DFT results

The (110) surface of CsBeCl3 (C2/m) (14.0 Å film) was studied in r²SCAN, where its ionization potential (IP) equals 6.75 eV.
The (010) face of monoclinic wolframite ScNbO4 (11.3 Å film) was studied in HSE06, where its ionization potential (IP) equals 8.04 eV.
Within r2SCAN+D4, a sheet of monoclinic CuAsF5 (C2/c) (1 layer) (remark: not the ground state) is found to have an ionization potential (IP) of 8.36 eV.
The (11-20) face of hexagonal Zr2N2Te (P63/mmc) (3.7 Å film) was studied in r²SCAN, where its ionization potential (IP) equals 5.68 eV.
The (11-20) face of hexagonal BaTlSb (P63mc) (9.7 Å film) was studied in vdW-DF3-opt2, where its ionization potential (IP) equals 3.71 eV.
Within MVS, the (001) face of orthorhombic SnO2 (Pnma) (5.6 Å film) is found to have an ionization potential (IP) of 8.31 eV. In the lab, SnO2 (P42/mnm) shows an ionisation energy of 7.9 eV (valence band maximum relative to vacuum).
The (001) face of monoclinic AgBS2 (C2/c) (4.6 Å film) was studied in BEEF-vdW, where its ionization potential (IP) equals 6.43 eV.
A sheet of rhombohedral Lu2PbCl2 (R-3m) (2 layers) was studied in r2SCAN+D3(BJ), where its ionization potential (IP) equals 3.36 eV.
The (11-20) face of rhombohedral Li4SrAs2 (R-3m) (10.9 Å film) was studied in PBEsol, where its ionization potential (IP) equals 3.93 eV.
Within HSE06, the (110) face of monoclinic La2Si2O7 (C2/m) (17.0 Å film) is found to have an ionization potential (IP) of 6.44 eV.
A sheet of Pt4S2Se3Te3 was studied in rVV10 (remark: doubtful), where its ionization potential (IP) equals 4.43 eV.
The (010) face of monoclinic In3AsS3 (Cm) (8.1 Å film) was studied in HSE03, where its ionization potential (IP) equals 6.41 eV.
The (11-20) face of hexagonal SrCuAs (P-6m2) (6.2 Å film) was studied in r²SCAN, where its ionization potential (IP) equals 3.48 eV.
Within TASK, the (001) face of monoclinic WSi2O6 (C2/c) (4.8 Å film) is found to have an ionization potential (IP) of 5.20 eV.
Within rev-vdW-DF2, a sheet of orthorhombic GeSb2Te4 (Pbam) (1 layer) is found to have an ionization potential (IP) of 4.42 eV.
Within optB86b-vdW+U+SOC, a sheet of UO2Cl is found to have an ionization potential (IP) of 7.71 eV.
The (110) face of tetragonal HfWO4 (I41md) (4.8 Å film) was studied in HSE06, where its ionization potential (IP) equals 5.00 eV.
Within rev-vdW-DF2, a sheet of triclinic Re2SSe2Te (P-1) (2 layers) is found to have an ionization potential (IP) of 5.05 eV.
Within LDA, the (010) face of monoclinic Ba5SnS6 (C2/m) (6.6 Å film) is found to have an ionization potential (IP) of 3.04 eV.
The (11-20) face of trigonal HgSnS (P3m1) (3.9 Å film) was studied in r²SCAN, where its ionization potential (IP) equals 5.29 eV.
The (010) face of monoclinic MgCd5Te6 (Cm) (20.6 Å film) was studied in vdW-DF2, where its ionization potential (IP) equals 5.63 eV.
The (110) surface of MgZnTe2 (I-42d) (6.7 Å film) was studied in PBEsol+D3(BJ), where its ionization potential (IP) equals 5.54 eV.
The (010) surface of KLiCu2Cl4 (I222) (11.0 Å film) was studied in r²SCAN, where its ionization potential (IP) equals 5.65 eV.
The (100) face of orthorhombic RbSrCl3 (Pnma) (7.9 Å film) was studied in HISS, where its ionization potential (IP) equals 8.26 eV.